Calculated properties

Task: estimate the PET-OMAD-S (machine-learned potential) result for TaRuAs (space group F-43m).
Answer: VRH shear modulus G 51.69 GPa, polycrystalline Young's modulus (Hill) 140.5 GPa, elastic stiffness c11 217.1 GPa, elastic stiffness c12 141.1 GPa, elastic stiffness c44 63.51 GPa and νH 0.359

Q: What does AFQMC give for GeSi₄C₅ (space group I-4)?
A: The cohesive energy per atom is 6.290 eV atom⁻¹.

Q: What does HISS give for BaCdPH (space group P63mc)?
A: The theoretical smallest valence-to-conduction band gap at the same k-point is 2.455 eV.

Task: estimate the MACE-MPA-0 (machine-learned potential) result for Ta₂MoNi (space group P4/mmm).
Answer: VRH shear modulus G 63.68 GPa, polycrystalline Young's modulus (Hill) 171.3 GPa, elastic stiffness c11 328.9 GPa, elastic stiffness c12 156.4 GPa, elastic stiffness c13 123.6 GPa and elastic stiffness c33 231.4 GPa